Calculated properties

Calculations on MgGaO(BO3) (space group Pnma) with r²SCAN yield an rms displacement of B along the a axis at 298 K of 0.063 Å, a r.m.s. amplitude of vibration of boron parallel to the b axis at 298 K of 0.071 Å, a 298 K rms displacement ⟨u_c²⟩^(1/2) of boron atoms of 0.061 Å, an rms displacement of O along the a axis at 298 K of 0.066 Å, a r.m.s. amplitude of vibration of oxygen parallel to the b axis at 298 K of 0.080 Å and a 298 K rms displacement ⟨u_c²⟩^(1/2) of oxygen atoms of 0.067 Å.
Calculations on Ni2GaO2(BO3) (space group Pbam) with r²SCAN+U yield an rms displacement of B along the a axis at 298 K of 0.062 Å, a r.m.s. amplitude of vibration of boron parallel to the b axis at 298 K of 0.060 Å, a 298 K rms displacement ⟨u_c²⟩^(1/2) of boron atoms of 0.068 Å, an rms displacement of O along the a axis at 298 K of 0.065 Å, a r.m.s. amplitude of vibration of oxygen parallel to the b axis at 298 K of 0.064 Å and a 298 K rms displacement ⟨u_c²⟩^(1/2) of oxygen atoms of 0.075 Å.
Calculations on BaB2C2 (space group I4/mcm) with r²SCAN yield a 298 K rms displacement ⟨u_c²⟩^(1/2) of barium atoms of 0.080 Å, an rms thermal displacement of Ba atoms normal to the c axis at 298 K of 0.082 Å, a 298 K rms displacement ⟨u_c²⟩^(1/2) of boron atoms of 0.080 Å, an rms thermal displacement of B atoms normal to the c axis at 298 K of 0.062 Å, a 298 K rms displacement ⟨u_c²⟩^(1/2) of carbon atoms of 0.100 Å and an rms thermal displacement of C atoms normal to the c axis at 298 K of 0.060 Å.
With r²SCAN, we obtain for RhV (space group Cmmm) an rms displacement of V along the a axis at 298 K of 0.068 Å, a r.m.s. amplitude of vibration of vanadium parallel to the b axis at 298 K of 0.065 Å, a 298 K rms displacement ⟨u_c²⟩^(1/2) of vanadium atoms of 0.071 Å, an rms displacement of Rh along the a axis at 298 K of 0.063 Å, a r.m.s. amplitude of vibration of rhodium parallel to the b axis at 298 K of 0.060 Å and a 298 K rms displacement ⟨u_c²⟩^(1/2) of rhodium atoms of 0.059 Å.
With r²SCAN, we obtain for In2Ba3O6 (space group I4/mmm) a 298 K rms displacement ⟨u_c²⟩^(1/2) of barium atoms of 0.082 Å, an rms thermal displacement of Ba atoms normal to the c axis at 298 K of 0.093 Å, a 298 K rms displacement ⟨u_c²⟩^(1/2) of indium atoms of 0.075 Å, an rms thermal displacement of In atoms normal to the c axis at 298 K of 0.069 Å, a 298 K rms displacement ⟨u_c²⟩^(1/2) of oxygen atoms of 0.121 Å and an rms thermal displacement of O atoms normal to the c axis at 298 K of 0.115 Å.
Calculations on Gd2GeO5 (space group Pnma) with r²SCAN yield an rms displacement of Gd along the a axis at 298 K of 0.068 Å, a r.m.s. amplitude of vibration of gadolinium parallel to the b axis at 298 K of 0.060 Å, a 298 K rms displacement ⟨u_c²⟩^(1/2) of gadolinium atoms of 0.068 Å, an rms displacement of Ge along the a axis at 298 K of 0.060 Å, a r.m.s. amplitude of vibration of germanium parallel to the b axis at 298 K of 0.067 Å and a 298 K rms displacement ⟨u_c²⟩^(1/2) of germanium atoms of 0.057 Å.
Calculations on ScCu2O4 (space group I4_1/a) with r²SCAN yield a 298 K rms displacement ⟨u_c²⟩^(1/2) of copper atoms of 0.059 Å, an rms thermal displacement of Cu atoms normal to the c axis at 298 K of 0.066 Å, a 298 K rms displacement ⟨u_c²⟩^(1/2) of scandium atoms of 0.068 Å, an rms thermal displacement of Sc atoms normal to the c axis at 298 K of 0.067 Å, a 298 K rms displacement ⟨u_c²⟩^(1/2) of oxygen atoms of 0.067 Å and an rms thermal displacement of O atoms normal to the c axis at 298 K of 0.076 Å.
With r²SCAN+U, we obtain for Sr6MnInB6O18 (space group P-1) an rms displacement of Sr along the a axis at 298 K of 0.083 Å, a r.m.s. amplitude of vibration of strontium parallel to the b axis at 298 K of 0.083 Å, a 298 K rms displacement ⟨u_c²⟩^(1/2) of strontium atoms of 0.084 Å, an rms displacement of Mn along the a axis at 298 K of 0.067 Å, a r.m.s. amplitude of vibration of manganese parallel to the b axis at 298 K of 0.066 Å and a 298 K rms displacement ⟨u_c²⟩^(1/2) of manganese atoms of 0.073 Å.